First-principles data

r²SCAN+rVV10 gives ScS(100) [Fm-3m] on HfN(100) [Fm-3m] a work of separation of 1.03 J/m², a shortest distance across of 2.50 Å and a contact potential of 0.728 eV. r²SCAN+rVV10 predicts that TiC(100) [Fm-3m] on Cu(110) [Fm-3m], fit 4 has a work of separation of 2.31 J/m², a shortest distance across of 2.01 Å and a contact potential of -0.0267 eV.